Mg2STe (space group P3m1), at 2 GPa by r2SCAN+SOC → theoretical electronic band gap 1.93 eV
Hf2TiS6 (space group R-3) by rVV10 → theoretical electronic band gap 0.49 eV
GaGePb (space group R-3m) by hybrid DFT (HSE06) → theoretical electronic band gap 0.00 eV
TiO2 (space group P21/c) by hybrid DFT (HSE06) → theoretical electronic band gap 5.00 eV [experiment: TiO2 (tetragonal): band gap = 3.05 eV]
Y3PdAl5 (space group P-62m) by DFT-PBEsol → theoretical electronic band gap 0.00 eV
lutetium orthoniobate (space group P2/c) by hybrid DFT (HSE06) → theoretical electronic band gap 4.97 eV
Zr6Al2GaC3 (space group C2/m) by hybrid DFT (HSE06) → theoretical electronic band gap 0.00 eV
TiSi4TaC6 (space group P3m1), +1.2% biaxial strain in the (10-10) plane by DFT (LDA) → theoretical electronic band gap 0.00 eV